Simulation summary

compound & space group & system & theory & computed lowest direct band-gap energy E$_{dir}$ [eV] \\
\hline
cubic Mg$_{2}$TiSe$_{4}$ & Fd$\bar{3}$m & under 1.5 GPa pressure & PBEsol+U & 1.712 \\